DFT results

| crystal | space group | case | theory | remark | lattice thermal conductivity within one 100 nm grain (a) [W/(m K)] | lattice thermal conductivity within one 100 nm grain (b) [W/(m K)] | lattice thermal conductivity within one 100 nm grain (c) [W/(m K)] |
|---|---|---|---|---|---|---|---|
| CuMnCrS4 | Imma | at 300 K | r²SCAN | metallic, and in good metals electrons carry most of the heat; the lattice part leaves out scattering by electrons, so may be too high | 6.0 | 6.3 | 6.0 |
| defect chalcopyrite zinc aluminum selenide | - | at 600 K | r²SCAN | - | 2.5 | 2.5 | 3.0 |
| monoclinic Ce1 Er3 S6 | P2_1/m, No. 11 | at 300 K | r²SCAN | - | 1.6 | 3.2 | 2.0 |
| orthorhombic N3 W1 Y1 | Cmcm, No. 63 | at 300 K | r²SCAN | - | 15 | 3.7 | 8.1 |